* Tl2AgScCl6 (space group No. 148): r2SCAN+rVV10 V_zz(Tl) 5.18 ×10²¹ V/m², asymmetry parameter η of the Tl EFG tensor 0.00, V_zz(Ag) 1.89 ×10²¹ V/m², asymmetry parameter η of the Ag EFG tensor 0.00, V_zz(Sc) 0.35 ×10²¹ V/m², asymmetry parameter η of the Sc EFG tensor 0.00
* Rb2GeO2S (space group No. 2): r2SCAN V_zz(Ge) -12.2 ×10²¹ V/m², asymmetry parameter η of the Ge EFG tensor 0.99, magnitude of e²qQ/h at the Ge site 57.7 MHz, max. NQR freq. (Ge) 8.80 MHz, V_zz(S) 15.6 ×10²¹ V/m², asymmetry parameter η of the S EFG tensor 0.24
* YVO4 (space group I41/amd): r2SCAN V_zz(Y) 4.08 ×10²¹ V/m², asymmetry parameter η of the Y EFG tensor 0.00, V_zz(V) -4.04 ×10²¹ V/m², asymmetry parameter η of the V EFG tensor 0.00, magnitude of e²qQ/h at the V site 5.08 MHz, max. NQR freq. (V) 1.09 MHz
* Ba2ScPd3Sb4 (space group No. 115): r2SCAN+rVV10 V_zz(Ba) 3.39 ×10²¹ V/m², asymmetry parameter η of the Ba EFG tensor 0.04, magnitude of e²qQ/h at the Ba site 19.3 MHz, max. NQR freq. (Ba) 9.68 MHz, V_zz(Sc) 0.91 ×10²¹ V/m², asymmetry parameter η of the Sc EFG tensor 0.00